First-principles data

When a strontium atom occupying a tin lattice site (Sr_Sn) in rutile SnO2 (No. 136) (under the most favourable growth conditions for the dopant, Δμ_Sr = -5.67 eV and Δμ_Sn = -3.41 eV relative to the elemental phases) is calculated with r²SCAN with HSE06 band edges (remark: not checked against measurements), the formation energy with Fermi level at valence band top (charge 0) is 6.72 eV and the formation energy with Fermi level at valence band top (charge -2) is 8.49 eV.

We ran r²SCAN with HSE06 band edges on Sr on Si's site in GeSi3 (P-4m2) (an ordered alloy, on the 2g site with 2 Si + 2 Ge neighbours at a mean 2.38 Å, in the growth that favours it most, with chemical potentials relative to the elements of -1.68 eV for Sr and 0 eV for Si) (remark: not converged with the cell's size; not checked against measurements) and found that its formation energy with Fermi level at valence band top (charge 0) is 4.59 eV, its formation energy with Fermi level at valence band top (charge -1) is 5.29 eV, its formation energy with Fermi level at valence band top (charge -2) is 6.21 eV and its formation energy with Fermi level in mid gap is 4.59 eV.

When a ruthenium atom occupying a hafnium lattice site (Ru_Hf) in m-HfO2 (using elemental reference phases for the atomic chemical potentials) is calculated with hybrid DFT (HSE06) (remark: a hybrid suits this metal reservoir poorly; not checked against measurements), the formation energy with Fermi level at valence band top (charge -2) is 15.74 eV and the formation energy with Fermi level at valence band top (charge -4) is 26.17 eV.

When a boron interstitial defect (B_i) in cubic CaF2 (using elemental reference phases for the atomic chemical potentials) is calculated with hybrid DFT (HSE06) (remark: a lower state may be missing; not checked against measurements), the formation energy with Fermi level at valence band top (charge -3) is 31.79 eV.

When a phosphorus atom occupying an oxygen lattice site (P_O) in β-Ga2O3 (Wyckoff position 4i, 3-fold coordinated by Ga at 1.87 Å on average, chemical potentials chosen to minimize the formation energy, μ_P = -0.64 eV and μ_O = -3.21 eV referenced to the elements) is calculated with r²SCAN with HSE06 band edges + a polaron self-interaction correction (remark: not checked against measurements), the formation energy with Fermi level at valence band top (charge 0) is 3.71 eV.

When an arsenic atom occupying an oxygen lattice site (As_O) in ZrHfO4 (No. 4) (ordered alloy, Wyckoff position 2a, neighbors: 2 Zr + 1 Hf + 1 O, mean distance 2.21 Å, optimal growth conditions for incorporation on this site, element-referenced chemical potentials As: 0 eV, O: -4.18 eV) is calculated with r²SCAN with HSE06 band edges (remark: not checked against measurements), the formation energy with Fermi level at valence band top (charge +3) is -3.13 eV, the formation energy with Fermi level at valence band top (charge +2) is -0.47 eV, the formation energy with Fermi level at valence band top (charge +1) is 2.00 eV, the formation energy with Fermi level at valence band top (charge 0) is 5.12 eV, the formation energy with Fermi level at valence band top (charge -1) is 8.41 eV and the formation energy with Fermi level in mid gap is 4.85 eV.

When Sb on As's site in α-As2Te3 (C2/m) (on the 4i site with 3 Te neighbours at a mean 2.67 Å, in the growth that favours it most, with chemical potentials relative to the elements of -0.31 eV for Sb and 0 eV for As) is calculated with r²SCAN+rVV10 with HSE06 band edges (remark: not checked against measurements), the formation energy with Fermi level at valence band top (charge 0) is 0.00 eV, the formation energy with Fermi level at valence band top (charge -2) is 1.88 eV and the formation energy with Fermi level in mid gap is 0.00 eV.

We ran r²SCAN with HSE06 band edges on a silicon interstitial defect (Si_i) in rutile MgF2 (at the chemical-potential limit giving the lowest formation energy, Δμ(Si) = 0 eV (elemental reference)) (remark: a lower state may be missing; not checked against measurements) and found that its formation energy with Fermi level at valence band top (charge +1) is 0.97 eV, its formation energy with Fermi level at valence band top (charge 0) is 7.93 eV, its formation energy with Fermi level at valence band top (charge -1) is 15.83 eV and its formation energy with Fermi level at valence band top (charge -2) is 24.76 eV.